Simulation summary

- orthorhombic SiGe(100) slab (space group Pmma), slab thickness 7.8 Å, H-passivated: hybrid DFT (HSE06) ionization potential 4.9 eV
- monoclinic BaAgAsTe3(110) slab (space group P21/m), 11.6 Å thick: DFT (PBEsol) ionization potential 4.2 eV